Simulation summary

* Ba2AuO2I (R-3m): BEEF-vdW lowest optical phonon frequency at Γ (imaginary shown as negative) 40.00 cm-1
* TiMo3 (Fm-3m), substitutional Sc impurity at the Ti site (Sc_Ti), 1-in-8 replacement: r2SCAN+SOC substitution energy E_sub 1.1 eV
* Ba3SrNb2O9 (P-3m1), substitutional Mg impurity at the Nb site (Mg_Nb), 1-in-4 replacement: HSE (remark: doubtful: two programs disagree under PBEsol) substitution energy E_sub 8.7 eV
* Sc2SbAsS6 (Pm): HSE06+D3(BJ) conduction-band effective mass 0.66 m_e
* BaMg3La2 (P4/mmm): PET-MAD-S 1.6 (machine-learned potential) (remark: without LO-TO splitting) top zone-centre optical mode 195 cm-1
* Y2Mn3FeSi4 (P-4m2), Ni substituting for Fe, 1 in 4: HSE (remark: doubtful) substitution energy E_sub -0.7 eV
* NbVO5 (P4/nmm), (100) slab, d_slab = 16.9 Å: PBEsol+U IP 7.3 eV
* AcLaS4 (Cm), (010) slab, d_slab = 7.7 Å: HSE calculated bandgap 2.5 eV